Computed values

Y2GeBr2 in No. 166
functional: r²SCAN+rVV10
minimum yttrium–germanium bond distance d_min: 2.86 angstrom
minimum yttrium–bromine bond distance d_min: 2.95 angstrom